Computed values

| Formula | Space group | Functional | Result |
|---|---|---|---|
| Ra5SrSe6 | C2/m, monoclinic | r²SCAN+rVV10 | mean Bader basin volume (Ra) 33.0 Å³; mean Bader basin volume (Sr) 21.2 Å³; mean Bader basin volume (Se) 44.7 Å³ |
| CaSc2S3 | P-3m1, trigonal | r2SCAN | mean Bader basin volume (Ca) 12.7 Å³; mean Bader basin volume (Sc) 11.0 Å³; mean Bader basin volume (S) 26.9 Å³ |
| AgNb3O8 | Ibam, orthorhombic | r2SCAN | mean Bader basin volume (Ag) 17.3 Å³; mean Bader basin volume (Nb) 8.9 Å³; mean Bader basin volume (O) 11.4 Å³ |
| C16H24CoKO10 | R3 | r²SCAN+rVV10 | mean Bader basin volume (K) 20.9 Å³; mean Bader basin volume (Co) 13.8 Å³; mean Bader basin volume (H) 6.5 Å³; mean Bader basin volume (C) 8.8 Å³; mean Bader basin volume (O) 16.0 Å³ |
| C9H11BBrF4FeO2Sb | P-1, triclinic | r²SCAN+rVV10 | mean Bader basin volume (Br) 39.0 Å³; mean Bader basin volume (F) 15.6 Å³ |
| ScRuCuAl | Pmmm, orthorhombic | r2SCAN | mean Bader basin volume (Sc) 9.7 Å³; mean Bader basin volume (Ru) 23.0 Å³; mean Bader basin volume (Cu) 17.2 Å³; mean Bader basin volume (Al) 9.0 Å³ |
| Ba2Pd3Ga2 | C2/m, monoclinic | r2SCAN | mean Bader basin volume (Ba) 28.3 Å³; mean Bader basin volume (Pd) 24.3 Å³; mean Bader basin volume (Ga) 19.2 Å³ |
| LaTiSbO6 | P312, trigonal | r2SCAN | mean Bader basin volume (La) 19.3 Å³; mean Bader basin volume (Ti) 6.8 Å³; mean Bader basin volume (Sb) 8.9 Å³; mean Bader basin volume (O) 14.6 Å³ |